## clean Al(111), ordered monolayer of the sulfonic acid C18H38O3S (R-SO3H → RSO3* + ½ H2, R = octadecyl), molecules packed at 4.84 per nm², 1 to a cell
rev-vdW-DF2 results
remark: this kind of calculation missed its lab check
coating thickness t (highest atom of the surface before coating to highest atom of the monolayer, H ignored): 21.8 Å

## pristine GaN(10-10), ordered monolayer of the phosphonic acid C11H26NO3P (R-PO(OH)2 → RPO3H* + H*, R = 11-aminoundecyl, H* on a surface anion), molecules packed at 4.06 per nm², 2 to a cell
rev-vdW-DF2 results
remark: this kind of calculation missed its lab check; protons moved, so the layer isn't quite the equation's product
coating thickness t (highest atom of the surface before coating to highest atom of the monolayer, H ignored): 14.1 Å

## clean β-Ga2O3 (010) surface, ordered monolayer of the carboxylic acid C7H6O2 (R-COOH → RCOO* + H*, R = phenyl, H* on a surface anion), molecules packed at 2.91 per nm², 2 to a cell
rev-vdW-DF2 results
remark: this kind of calculation missed its lab check
coating thickness t (highest atom of the surface before coating to highest atom of the monolayer, H ignored): 6.3 Å

## pristine TiN(100), ordered monolayer of the alkyne C20H38 (R-C≡CH → RCC* + ½ H2, R = octadecyl), molecules packed at 4.48 per nm², 2 to a cell
rev-vdW-DF2 results
remark: this kind of calculation missed its lab check
coating thickness t (highest atom of the surface before coating to highest atom of the monolayer, H ignored): 21.7 Å